Simulation summary

PBE0-D3(BJ)/SMD//B3LYP-D4 predicts that the breaking of the Ge-O bond in a cluster model of GeO2, Ge(OH)3-OGe(OH)3, on reaction with H3PO4 in the aqueous phase (6 further explicit waters, etchant at 1 mol/L, associative path) (remark: this method missed its lab check; B3LYP-D4 and ωB97M-V disagree, so the saddle may be misplaced) has a Gibbs energy barrier at 25 °C (largest rise from the reactants or any minimum reached first) of 37.3 kJ/mol and a log10 of the Eyring rate per bond in s⁻¹ (25 °C, 1 mol/L of etchant) of 6.3. r2SCAN-D4/SMD//B3LYP-D4 predicts that the aqueous cleavage of the Si-C bond of Si(OH)2F-CH2SiH3 (a cluster model of SiC or SiCO) by OH⁻ with N(CH3)4⁺ (3 further explicit waters, etchant at 1 mol/L, its parts already together, associative path) (remark: this method missed its lab check) has a Gibbs energy barrier at 25 °C (largest rise from the reactants or any minimum reached first) of 115.2 kJ/mol and a log10 of the Eyring rate per bond in s⁻¹ (25 °C, 1 mol/L of preassociated etchant) of -7.4. r2SCAN-D4/SMD//B3LYP-D4 predicts that Si–Si bond rupture in aqueous medium with F⁻ as the etching species (silicon represented by the cluster SiH(SiH3)2–SiH3) (4 further explicit waters, etchant at 1 mol/L, associative path) (remark: this method missed its lab check) has a Gibbs energy barrier at 25 °C (largest rise from the reactants or any minimum reached first) of 116.0 kJ/mol and a log10 of the Eyring rate per bond in s⁻¹ (25 °C, 1 mol/L of etchant) of -7.5. PBE0-D3(BJ)/SMD//B3LYP-D4 predicts that the reaction of F⁻ and NH4⁺ with GeH(OH)2-GeH3 in water breaking the Ge-Ge bond (cluster model of Ge) (3 further explicit waters, etchant at 1 mol/L, its parts already together, an alternative to the lowest path found, associative path) (remark: this method missed its lab check; ωB97M-V's barriers for Ge and SiGe are far above those from measured etch rates) has a Gibbs energy barrier at 25 °C (largest rise from the reactants or any minimum reached first) of 119.4 kJ/mol. ωB97M-V/C-PCM//B3LYP-D4 gives the aqueous cleavage of the Si-O bond of Si(OH)3-OPO(OH)2 (a cluster model of phosphosilicate glass) by water (helped by H3PO4) (3 further explicit waters, etchant at 1 mol/L, an alternative to the lowest path found, associative path) (remark: this method missed its lab check) a Gibbs energy barrier at 25 °C (largest rise from the reactants or any minimum reached first) of 84.7 kJ/mol. LC-ωPBE-D3(BJ)/SMD//B3LYP-D4 gives the aqueous oxidation of the Ge-Ge bond of Ge(GeH3)3-GeH3 (a cluster model of germanium) by H2O2 with HCl (3 further explicit waters, etchant at 1 mol/L, its parts already together, one-step oxidation) (remark: this method missed its lab check; ωB97M-V's barriers for Ge and SiGe are far above those from measured etch rates) a Gibbs energy barrier at 25 °C (largest rise from the reactants or any minimum reached first) of 172.5 kJ/mol and a log10 of the Eyring rate per bond in s⁻¹ (25 °C, 1 mol/L of preassociated etchant) of -17.4. DLPNO-CCSD(T)/CBS//B3LYP-D4 plus ωB97M-V/SMD solvation predicts that the aqueous cleavage of the Si-O bond of Si(OH)F2-OH by two HF (3 further explicit waters, etchant at 1 mol/L, its parts already together, an alternative to the lowest path found, associative path) (remark: this method missed its lab check) has a Gibbs energy barrier at 25 °C (largest rise from the reactants or any minimum reached first) of 48.2 kJ/mol. r2SCAN-D4/SMD//B3LYP-D4 predicts that the aqueous cleavage of the Si-Cl bond of Si(SiH3)3-Cl (a cluster model of silicon after a halogen's etch) by OH⁻ (4 further explicit waters, etchant at 1 mol/L, an alternative to the lowest path found, direct path with no adduct) (remark: this method missed its lab check; rough, as a constrained structure stands in for a saddle) has a Gibbs energy barrier at 25 °C (largest rise from the reactants or any minimum reached first) of 33.6 kJ/mol. r2SCAN-D4/SMD//B3LYP-D4 predicts that In–P bond cleavage in In(OH)2(H2O)-PH2 (a cluster model of InP) by OH⁻ in aqueous solution (2 further explicit waters, etchant at 1 mol/L, an alternative to the lowest path found, hydrolysis) (remark: this method missed its lab check; the vibrations don't confirm a saddle; the metal has fewer neighbors than in many solids, so may react far more easily than its film; the metal may hold too few waters; ωB97M-V's barriers on metals are below measured ones) has a Gibbs energy barrier at 25 °C (largest rise from the reactants or any minimum reached first) of 111.7 kJ/mol. LC-ωPBE-D3(BJ)/SMD//B3LYP-D4 predicts that the aqueous cleavage of the Si-F bond of Si(OH)3-F by OH⁻ (2 further explicit waters, etchant at 1 mol/L, associative path) (remark: this method missed its lab check) has a Gibbs energy barrier at 25 °C (largest rise from the reactants or any minimum reached first) of 51.8 kJ/mol and a log10 of the Eyring rate per bond in s⁻¹ (25 °C, 1 mol/L of etchant) of 3.7. ωB97M-V/SMD//B3LYP-D4 gives the NH3-promoted aqueous-phase hydrolysis of the Ge-Si linkage in the Ge(SiH3)2(OH)-SiH3 cluster representing SiGe (3 further explicit waters, etchant at 1 mol/L, an alternative to the lowest path found, direct path with no adduct) (remark: this method missed its lab check; rough, as a constrained structure stands in for a saddle; ωB97M-V's barriers for Ge and SiGe are far above those from measured etch rates) a Gibbs energy barrier at 25 °C (largest rise from the reactants or any minimum reached first) of 126.1 kJ/mol. PBE0-D3(BJ)/SMD//B3LYP-D4 predicts that the aqueous cleavage of the Ge-Si bond of GeH2-Si on an edge of a ten-atom cage cut from silicon and capped with H, as on a (100) face, with Si elsewhere (a cluster model of SiGe) by water (3 further explicit waters, in pure water, an alternative to the lowest path found, direct path with no adduct) (remark: this method missed its lab check; ωB97M-V's barriers for Ge and SiGe are far above those from measured etch rates) has a Gibbs energy barrier at 25 °C (largest rise from the reactants or any minimum reached first) of 179.8 kJ/mol. ωB97M-V/C-PCM//B3LYP-D4 gives Hf-O bond breaking by H2O2(aq), without O-O scission, in HfO2 modeled as a Hf(OH)F2-OHf(OH)3 cluster (3 further explicit waters, etchant at 1 mol/L, a path on which the metal first binds the new group) (remark: this method missed its lab check; the metal has fewer neighbors than in many solids, so may react far more easily than its film; the metal may hold too few waters; ωB97M-V's barriers on metals are below measured ones; forms with a further bridge, which can be much lower, were left out) a Gibbs energy barrier at 25 °C (largest rise from the reactants or any minimum reached first) of 74.2 kJ/mol and a log10 of the Eyring rate per bond in s⁻¹ (25 °C, 1 mol/L of etchant) of -0.2. ωB97M-V/SMD//B3LYP-D4 gives aqueous Si-Si bond cleavage of SiH(OH)-Si by water with NH3 assisting, ten-atom silicon cage capped with H, edge site, as on the (100) face (cluster model) (3 further explicit waters, etchant at 1 mol/L, an alternative to the lowest path found, associative path) (remark: this method missed its lab check; the vibrations don't confirm a saddle) a Gibbs energy barrier at 25 °C (largest rise from the reactants or any minimum reached first) of 56.0 kJ/mol. LC-ωPBE-D3(BJ)/SMD//B3LYP-D4 predicts that the aqueous cleavage of the Si-N bond of SiCl(OH)2-NHSiH3 (a cluster model of nitride with leftover Cl) by water (helped by NH3) (3 further explicit waters, etchant at 1 mol/L, associative path) (remark: this method missed its lab check; ωB97M-V's Si-N barriers are far below those from measured etch rates) has a Gibbs energy barrier at 25 °C (largest rise from the reactants or any minimum reached first) of 60.5 kJ/mol and a log10 of the Eyring rate per bond in s⁻¹ (25 °C, 1 mol/L of etchant) of 2.2. PBE0-D3(BJ)/SMD//B3LYP-D4 gives the aqueous cleavage of the Si-N bond of SiH(OH)2-NHSiH3 (a cluster model of silicon nitride) by HF2⁻ with NH4⁺ (3 further explicit waters, etchant at 1 mol/L, its parts already together, associative path) (remark: this method missed its lab check; ωB97M-V's Si-N barriers are far below those from measured etch rates) a Gibbs energy barrier at 25 °C (largest rise from the reactants or any minimum reached first) of 44.0 kJ/mol and a log10 of the Eyring rate per bond in s⁻¹ (25 °C, 1 mol/L of preassociated etchant) of 5.1. r2SCAN-D4/SMD//B3LYP-D4 gives acid hydrolysis of the Si–O bond in the SiO2 cluster model Si(OH)3-OSi(OH)2F by aqueous H3O⁺ (3 further explicit waters, etchant at 1 mol/L, associative path) (remark: this method missed its lab check; a structure keeps a stray imaginary mode; probably too high, as the hydronium must stay beside the bond) a Gibbs energy barrier at 25 °C (largest rise from the reactants or any minimum reached first) of 82.4 kJ/mol and a log10 of the Eyring rate per bond in s⁻¹ (25 °C, 1 mol/L of etchant) of -1.6. ωB97M-V/C-PCM//B3LYP-D4 gives the aqueous cleavage of the Si-O bond of Si-OH at a corner of the cage Si4O6, whose other corners bear H (a cluster model of SiO2) by acid hydrolysis with H3O⁺ (3 further explicit waters, etchant at 1 mol/L, associative path) (remark: this method missed its lab check; probably too high, as the hydronium must stay beside the bond) a Gibbs energy barrier at 25 °C (largest rise from the reactants or any minimum reached first) of 83.5 kJ/mol and a log10 of the Eyring rate per bond in s⁻¹ (25 °C, 1 mol/L of etchant) of -1.8. LC-ωPBE-D3(BJ)/SMD//B3LYP-D4 predicts that the aqueous cleavage of the Si-O bond of Si(CH3)2F-OSiH3 (a cluster model of a low-k organosilicate) by water (helped by H3PO4) (3 further explicit waters, etchant at 1 mol/L, associative path) (remark: this method missed its lab check) has a Gibbs energy barrier at 25 °C (largest rise from the reactants or any minimum reached first) of 86.0 kJ/mol and a log10 of the Eyring rate per bond in s⁻¹ (25 °C, 1 mol/L of etchant) of -2.3. PBE0-D3(BJ)/SMD//B3LYP-D4 gives the aqueous Si-Si bond oxidation reaction Si(SiH3)F2-SiH3 + H2O2 (cluster model of silicon) (2 further explicit waters, etchant at 1 mol/L, multistep oxidation) (remark: this method missed its lab check) a Gibbs energy barrier at 25 °C (largest rise from the reactants or any minimum reached first) of 61.3 kJ/mol and a log10 of the Eyring rate per bond in s⁻¹ (25 °C, 1 mol/L of etchant) of 2.0. LC-ωPBE-D3(BJ)/SMD//B3LYP-D4 gives the OH⁻ etching of the Si-H bond of the Si(CH3)3-H cluster (model for H-rich SiC or SiCO) in water (3 further explicit waters, etchant at 1 mol/L, associative path) (remark: this method missed its lab check) a Gibbs energy barrier at 25 °C (largest rise from the reactants or any minimum reached first) of 87.0 kJ/mol and a log10 of the Eyring rate per bond in s⁻¹ (25 °C, 1 mol/L of etchant) of -2.4. ωB97M-V/SMD//B3LYP-D4 gives Si–O bond cleavage in SiF3-OSiH3 (a cluster model of SiO2) by OH⁻ in aqueous solution (6 further explicit waters, etchant at 1 mol/L, associative path) (remark: this method missed its lab check) a Gibbs energy barrier at 25 °C (largest rise from the reactants or any minimum reached first) of 52.5 kJ/mol and a log10 of the Eyring rate per bond in s⁻¹ (25 °C, 1 mol/L of etchant) of 3.6. ωB97M-V/C-PCM//B3LYP-D4 gives the aqueous cleavage of the Si-O bond of SiH2(SiH3)-OH (a cluster model of silicon) by water (3 further explicit waters, in pure water, associative path) (remark: this method missed its lab check) a Gibbs energy barrier at 25 °C (largest rise from the reactants or any minimum reached first) of 103.7 kJ/mol and a log10 of the Eyring rate per bond in s⁻¹ (25 °C, in pure water) of -5.4. LC-ωPBE-D3(BJ)/SMD//B3LYP-D4 gives the aqueous cleavage of the In-O bond of In(OH)2(H2O)-OGa(OH)2(H2O) (a cluster model of an oxide of In, Ga, Zn or Sn, such as IGZO or ITO) by oxalic acid (3 further explicit waters, etchant at 1 mol/L, a path on which the metal first binds the new group) (remark: this method missed its lab check; the metal has fewer neighbors than in many solids, so may react far more easily than its film; the metal may hold too few waters; ωB97M-V's barriers on metals are below measured ones; forms with a further bridge, which can be much lower, were left out) a Gibbs energy barrier at 25 °C (largest rise from the reactants or any minimum reached first) of 52.2 kJ/mol and a log10 of the Eyring rate per bond in s⁻¹ (25 °C, 1 mol/L of etchant) of 3.6. r2SCAN-D4/SMD//B3LYP-D4 predicts that the aqueous cleavage of the Si-N bond of Si(CH3)3-NHSiH3 (a cluster model of SiCN) by H3PO4 with H3O⁺ (3 further explicit waters, etchant at 1 mol/L, its parts already together, direct path with no adduct) (remark: this method missed its lab check; ωB97M-V's Si-N barriers are far below those from measured etch rates) has a Gibbs energy barrier at 25 °C (largest rise from the reactants or any minimum reached first) of 29.6 kJ/mol and a log10 of the Eyring rate per bond in s⁻¹ (25 °C, 1 mol/L of preassociated etchant) of 7.6. LC-ωPBE-D3(BJ)/SMD//B3LYP-D4 predicts that acid hydrolysis of the In–P bond in the InP cluster model In(OH)2(H2O)-PH2 by aqueous H3O⁺ (1 further explicit water, etchant at 1 mol/L, hydrolysis) (remark: this method missed its lab check; the metal has fewer neighbors than in many solids, so may react far more easily than its film; the metal may hold too few waters; with so few waters the barrier may be far off; ωB97M-V's barriers on metals are below measured ones) has a Gibbs energy barrier at 25 °C (largest rise from the reactants or any minimum reached first) of 93.3 kJ/mol and a log10 of the Eyring rate per bond in s⁻¹ (25 °C, 1 mol/L of etchant) of -3.6. ωB97M-V/C-PCM//B3LYP-D4 gives the Si–O cleavage reaction Si(CH3)2(OH)–OSi(OH)3 + HF + HCl in water (cluster model of low-k OSG) (3 further explicit waters, etchant at 1 mol/L, its parts already together, an alternative to the lowest path found, associative path) (remark: this method missed its lab check) a Gibbs energy barrier at 25 °C (largest rise from the reactants or any minimum reached first) of 68.3 kJ/mol. ωB97M-V/SMD//B3LYP-D4 predicts that the aqueous cleavage of the Si-O bond of Si(OH)F2-OH by H2F3⁻ (3 further explicit waters, etchant at 1 mol/L, an alternative to the lowest path found, associative path) (remark: this method missed its lab check) has a Gibbs energy barrier at 25 °C (largest rise from the reactants or any minimum reached first) of 30.9 kJ/mol. PBE0-D3(BJ)/SMD//B3LYP-D4 predicts that aqueous-phase In–O bond scission via O-attack of NH2OH on the In2O3 model cluster In(OH)2(H2O)-OIn(OH)2(H2O) (3 further explicit waters, etchant at 1 mol/L, a path on which the metal first binds the new group) (remark: this method missed its lab check; the metal has fewer neighbors than in many solids, so may react far more easily than its film; the metal may hold too few waters; ωB97M-V's barriers on metals are below measured ones; forms with a further bridge, which can be much lower, were left out) has a Gibbs energy barrier at 25 °C (largest rise from the reactants or any minimum reached first) of 53.0 kJ/mol and a log10 of the Eyring rate per bond in s⁻¹ (25 °C, 1 mol/L of etchant) of 3.5. ωB97M-V/SMD//B3LYP-D4 predicts that the aqueous cleavage of the W-O bond of WO2(OH)-OWO2OH (a cluster model of WO3) by HCl (3 further explicit waters, etchant at 1 mol/L, its parts already together, a path on which the metal first binds the new group) (remark: this method missed its lab check; the metal has fewer neighbors than in many solids, so may react far more easily than its film; the metal may hold too few waters; ωB97M-V's barriers on metals are below measured ones; forms with a further bridge, which can be much lower, were left out) has a Gibbs energy barrier at 25 °C (largest rise from the reactants or any minimum reached first) of 46.7 kJ/mol and a log10 of the Eyring rate per bond in s⁻¹ (25 °C, 1 mol/L of preassociated etchant) of 4.6. ωB97M-V/C-PCM//B3LYP-D4 gives Si–Si scission by HF2⁻(aq) at Si(OH)2-Si in a Si(100) cluster model (edge site, H-terminated Si10 cage) (3 further explicit waters, etchant at 1 mol/L, an alternative to the lowest path found, associative path) (remark: this method missed its lab check) a Gibbs energy barrier at 25 °C (largest rise from the reactants or any minimum reached first) of 66.4 kJ/mol. ωB97M-V/SMD//B3LYP-D4 predicts that the Si-Si bond oxidation of SiH3-SiH3 (silicon cluster model) by H2O2 in aqueous solution (2 further explicit waters, etchant at 1 mol/L, an alternative to the lowest path found, multistep oxidation) (remark: this method missed its lab check; a structure keeps a stray imaginary mode) has a Gibbs energy barrier at 25 °C (largest rise from the reactants or any minimum reached first) of 120.0 kJ/mol.